Calculated properties

Formula, Space group, System, Method, Minimum Ta–Ga interatomic distance in charge state +2 [Å], Minimum Ta–Ga interatomic distance in charge state +1 [Å], Minimum Ta–Ga interatomic distance in charge state 0 [Å]
Ga7AlAs8, F-43m, "interstitial Ta, an ordered alloy", DD-RSH-CAM, 2.69, 2.56, 2.54